Calculated properties

Task: estimate the r²SCAN+U result for rhombohedral Ca3MoO6 (R-3c, rhombohedral) (element: Li).
Answer: mean binding energy of Li in the voids 2.14 eV, mean voltage on filling with Li 2.14 V, swelling on filling with Li -0.2 %, Li atoms taken up per formula unit 0.5 and energy above rivals once filled with Li 37 meV per atom

Q: What does DFT (r2SCAN) give for K4TlVMo2O12 (P-3) (element: Li)?
A: The mean binding energy of Li in the voids is 2.85 eV, the mean voltage on filling with Li is 2.85 V, the swelling on filling with Li is -0.6 %, the Li atoms taken up per formula unit is 0.5 and the energy above rivals once filled with Li is 49 meV per atom.

Task: estimate the r²SCAN+U result for NiFe2Si2O8 (P21/c) (element: Li).
Answer: mean binding energy of Li in the voids 3.12 eV, mean voltage on filling with Li 3.12 V, swelling on filling with Li 2.6 %, Li atoms taken up per formula unit 1 and energy above rivals once filled with Li 11 meV per atom